Computed values

At the LDA level, substitutional molybdenum on the chromium site (Mo(Cr)) in CrCo2Ga (Fm-3m) (1 in 8) shows an electronic density of states near the Fermi level (within about 0.4 eV) of 1.013 states/eV per atom, a spin polarization near the Fermi level of 66.02 %, a total spin moment per cell of 24.16 μB and a largest on-site spin moment of 1.669 μB.
At the r2SCAN level, the (0 0 1) surface of BaSiF6 (Fm-3m) (12.8 Å film) shows a valence band maximum below the vacuum level of 8.65 eV.